Computed values

With B3LYP, we obtain for Ni2In-type strontium fluoride an energy at which optical absorption first reaches 10 per micrometre of 9.731 eV, a reflectivity at 589 nm of 4.180 %, an index of refraction at 589 nm of 1.514, an extinction coefficient at 589 nm of 0.000, an index of refraction at 193 nm of 1.598 and an extinction coefficient at 193 nm of 0.000. Experiment gives SrF2 (Fm-3m) a refractive index of 1.44.
Calculations on rhombohedral antimony sulfide (Sb2S3) in R-3c, rhombohedral (pressure: 0.5 GPa) with TM yield an energy at which optical absorption first reaches 10 per micrometre of 1.914 eV, a reflectivity at 589 nm of 38.73 %, an index of refraction at 589 nm of 4.196, an extinction coefficient at 589 nm of 0.631, an index of refraction at 193 nm of 1.579 and an extinction coefficient at 193 nm of 1.606. In the lab, Sb2S3 (Pnma) at ambient pressure shows a refractive index of 3.308 (at 1550 nm, crystalline state, ellipsometry).